First-principles data

the 180° domain wall on (110) in polar orthorhombic (Pca21) ZrO2, with the tetragonal pattern reversed and the polar layers in register by r²SCAN+rVV10 => mean Zr bond length inside a domain 2.160 Å, mean bond length d_av of Zr in the domain-wall layer 2.161 Å, avg. Zr bond length, DW migration TS 2.160 Å